Simulation summary

crystal & symmetry & case & method & remark & result \\
\hline
MnFe3N & Pm-3m & -1% uniaxial strain along [110] & revPBE & - & net spin moment 1.95 Bohr magnetons per atom \\
B2 AuMn & - & - & PET-OMat-S (machine-learned potential) & not the ground state & Voigt–Reuss–Hill shear modulus 27.67 GPa; E$_{Hill}$ 76.28 GPa; elastic stiffness coefficient c$_{11}$ 113.0 GPa; elastic stiffness coefficient c$_{12}$ 100.2 GPa; elastic stiffness coefficient c$_{44}$ 64.69 GPa; isotropic Poisson ratio (VRH) 0.378 \\
orthorhombic C3 Pb1 Si2 & Imm2 & +0.8% uniaxial strain parallel to [010] & PBE0@PBE & - & theoretical bandgap 2.09 eV \\
hexagonal As2 Se3 V3 & P$\bar{6}$2m & - & LDA & - & net spin moment 0.39 Bohr magnetons per atom \\
trigonal Ge2 O5 Si1 Zn1 & P3m1 & - & rVV10 & - & density of electronic states g(E) within roughly 0.2 eV on either side of the Fermi level 0.115 states/eV per atom \\
In2GeSiO7 & Cm & +0.75% biaxial strain in the (100) plane & PBE & - & frequency of the lowest Γ-point optical mode (negative values denote imaginary frequencies) 96.77 cm^-1 \\
orthorhombic Gd3 Pd4 Si4 & Immm & - & PBE+U & - & a 4.183 angstrom; unit cell dimension b 6.996 angstrom; cell length c 13.84 angstrom \\
HfW2TiSi4 & Pm & +0.5% biaxial strain in the (001) plane & PBEsol & - & longest center-to-vertex distance in the Ti coordination polyhedron 2.707 angstrom; strain along the (001) plane normal -0.462 % \\